Simulation summary

InZn₈Y₂Ag (space group Pmmm) by vdW-DF-C09 => electronic DOS in a window of about ±0.4 eV centered on the Fermi energy 0.415 states/eV per atom
Pb₇S₆Se (space group R3m) by DFT-PBE => orientationally averaged effective hole mass (harmonic average) 0.760 m₀
ZnSnMg₂O₄ (space group I4mm) by PET-OMat-S+D3(BJ) (machine-learned potential) => volume per atom 12 Å³ per atom
TeSe₅ (space group P1) by PBE+D3(BJ) => volume per atom 25 Å³ per atom
TiZrBa₂O₆ (space group P4/mmm), biaxially strained by -0.8% in the (100) plane by DFT-PBEsol => volume per atom 13 Å³ per atom
SnS, nanosheet by DFT (LDA) => average in-plane Young's modulus of the sheet 33.10 N/m
Al₂Co₂Ti (space group I4/mmm) by DFT-PBE => volume per atom 13 Å³ per atom
TiWGe (space group P-62m) by LDA (VWN) => electronic DOS in a window of about ±0.2 eV centered on the Fermi energy 0.889 states/eV per atom
Al₂GaAsSb₂ (space group Imm2) by DFT-r2SCAN => formation enthalpy -0.3 eV atom⁻¹
Ti₂PbBaO₆ (space group Pmm2) by DFT-PBE => lowest optical phonon frequency at Γ (imaginary shown as negative) 68.44 1/cm, ε_∞ (isotropic average) 5.801, mean long-wavelength refractive index 2.409
FePdNiPt (space group P4/mmm) by MACE-MPA-0 (machine-learned potential) => volume per atom 14 Å³ per atom
GaInO₃ (space group Cm), under biaxial strain of +3% in the (100) plane, other dimensions fixed by DFT-PBE => computed bandgap energy 0.7 eV [experiment: unstrained GaInO3 (β-Ga2O3 type, C2/m): band gap = 3.3 eV (approximate)]
AlGaCu₂O₄ (space group P2/m) by SevenNet-0 (machine-learned potential) => volume per atom 11 Å³ per atom
TiCr4C5 (space group R-3m) by DFT-PBEsol => volume per atom 9 Å³ per atom
CSi3 (space group Pmma) by GFN1-xTB (tight binding) => volume per atom 17 Å³ per atom
ordered Zr₀.₈Hf₀.₂O₂ (space group Immm) by PET-OMAD-S (machine-learned potential) => volume per atom 11 Å³ per atom
Al₄Ga₂SbAs₅ (space group P3m1) by DFT-r2SCAN => computed bandgap energy 0.3 eV
cubic Cs₃Sb (space group Fm3̄m), under 0.5 GPa by DFT-PBEsol (remark: doubtful) => electron effective mass m* 0.27 m₀
SnSi₂ (space group Cm) by PET-OMat-S (machine-learned potential) => volume per atom 25 Å³ per atom
GaLiGe (space group P6₃mc), biaxially strained by +1% in the (0001) plane by DFT-PBEsol => lattice parameter a 4.238 Å, c-axis length 6.745 Å, crystal density 4.726 g/cc, average nearest-neighbor distance ⟨d_NN⟩ 2.627 Å, minimum first-shell distance around Ga 2.562 Å, d_max from Ga to its first coordination shell 2.792 Å [experiment: unstrained GaLiGe (hexagonal, P63mc): a = 4.17, c = 6.78 Å (X-ray diffraction), density = 4.84 g/cm³ (from lattice constants)]
MnTa₄S₈ (space group P6₃/mmc), biaxially strained by -1.2% in the (0001) plane by CHGNet 0.3.0 (machine-learned potential) => volume per atom 19 Å³ per atom
MnPbPAs (space group P3m1) by DFT (LDA) => electronic DOS in a window of about ±0.2 eV centered on the Fermi energy 0.754 states/eV per atom, Fermi velocity averaged over the Fermi surface 3.760 10⁵ m/s
ordered Ge₀.₅Sn₀.₅Se₂, nanosheet by DFT (LDA) => electron affinity χ 5.7 eV
dhcp La (space group P63/mmc), started as P63/mmc by rSCAN => electronic DOS in a window of about ±0.2 eV centered on the Fermi energy 1.351 states/eV per atom